[r2SCANh] Ba2PbZr3O9 (barium lead zirconium oxide) [C2] (remark: doubtful: it includes the strain energy of another functional's geometry): energy of mixing from PbZrO3 and BaZrO3 in the Amm2 structure = 4.002 meV/atom